Calculated properties

Calculations on tetragonal Zr₂Ir (space group I4/mcm) with r2SCAN, for the best-conducting or the mean polarisation (remark: above a zero of ε1 at 0.44 eV that is too damped to count) yield an energy of the lowest plasmon for the best-conducting or the mean polarisation of 15.54 eV.
With HSE06, we obtain for tetragonal ordered Ga₀.₂Al₀.₈Sb (space group I4̄) (temperature: 300) a lattice thermal conductivity along c at 300 K by the Boltzmann equation in HSE06 of 39.90 W/(m K).
Calculations on monoclinic Zr₃TiSn₄O₁₂ (space group Pm) with HSE06 yield a static dielectric constant of 27.
Calculations on Ag2CdSnTe4 (space group I-42m) with HSE06 yield a highest vibration at Γ, without the longitudinal shift, in HSE06 of 189 cm⁻¹, a strength of the strongest infrared line in HSE06 of 224 km/mol per formula unit, a strength per volume of all the infrared lines in HSE06 of 2.80 km/mol per Å³, a share of the strongest infrared line in the strength of all, in HSE06 of 29 % and a frequency of the strongest infrared line in HSE06 of 178 cm⁻¹.
Calculations on tetragonal ordered CdTe₀.₂S₀.₈ (space group I4̄) with HSE06+D3 yield a volume of 26 Å³/atom.
With ensemble Monte Carlo (on r2SCAN's valleys corrected by HSE06), we obtain for chalcopyrite MgSiAs2 (space group I-42d) a fall of the electrons' velocity between the field of its maximum and twice that field at 600 K of 13 %, a maximum drift velocity of electrons at 600 K of 0.684 10⁷ cm/s, a field at which electrons reach 90% of their maximum velocity at 600 K of 43 kV/cm, an electron mobility along the field by Monte Carlo at 600 K of 190 cm²/(V s), a mean energy of electrons at 100 kV/cm and 600 K of 0.323 eV and a mean velocity of electrons over their first 50 nm at 100 kV/cm and 600 K of 0.94 10⁷ cm/s.
Calculations on hexagonal Ta₃VS₆ (space group P6₃22) with r2SCAN+rVV10 yield a formation energy of -1.4 eV/atom.
Calculations on the (112) surface of NbCoAs (space group Pnma) with r²SCAN yield a work function of 4.4 eV.
With HSE06, we obtain for defect chalcopyrite CdAl₂Te₄ (carriers: electrons) an electron mass in HSE06, in the lightest direction of 0.18 mₑ, an electron mass in HSE06, in the heaviest direction of 0.49 mₑ, an assured density-of-states mass of the electrons in HSE06 of 0.24 mₑ, a complexity factor of the electrons in HSE06 of 1.1, an assured complexity factor of the electrons in HSE06 of 1.1 and a least vertical distance from the electrons' band to the next, near its edge, in HSE06 of 0.35 eV.
Calculations on monoclinic La₂N₂S (space group C2/c) with HSE06 yield a computed least direct gap of 1.38 eV and a computed band gap with spin-orbit coupling of 1.27 eV.
Calculations on Ti2ZnN (space group P63/mmc) (spin-orbit: if heavy) with linear response in r2SCAN yield an electron-phonon coupling λ of 0.46.
With HSE06, we obtain for orthorhombic Nd₃TaO₇ (space group Cmcm) (remark: 4f moments left out) a magnetic moment of 0.0 μB/atom.
Calculations on orthorhombic Hf₃CN₂ (space group Immm) with the Boltzmann equation for a metal (on r2SCAN's electron-phonon coupling, with PBEsol's spin-orbit correction) yield a mean free path of electrons at 300 K in r2SCAN, with any correction for spin-orbit coupling of 7.8 nm, a phonon-limited resistivity at 300 K in r2SCAN, with any correction for spin-orbit coupling of 12.83 μΩ cm, a resistivity at 300 K of a square wire 8 nm wide in r2SCAN, with any correction for spin-orbit coupling of 18.3 μΩ cm, a Drude lifetime of the electrons at 300 K in r2SCAN, with any correction for spin-orbit coupling of 7.5 fs, a ratio of the highest to the lowest resistivity by direction in r2SCAN, with any correction for spin-orbit coupling of 1.41 and a phonon-limited resistivity at 300 K along the best direction in r2SCAN, with any correction for spin-orbit coupling of 11.33 μΩ cm.
Calculations on ZrCuSiAs-type LaZnAsO with G0W0@r2SCAN (with r2SCAN's spin-orbit coupling added) yield a computed least direct gap by G0W0 with spin-orbit coupling of 1.52 eV and a computed excess of the least direct gap over the band gap by G0W0 with spin-orbit coupling of 0.00 eV.
With MPB, on r2SCAN+rVV10 with the gap of HSE06, we obtain for Mg4TeSe3 (space group R3m) a least pitch of two waveguides at 633 nm of 903 nm.
With a fit to the RPA's screening (on r2SCAN's bands), we obtain for monoclinic Cu₂CdSiTeSe₃ (space group Cm) an inverse range of the screening of 1.21 Å⁻¹.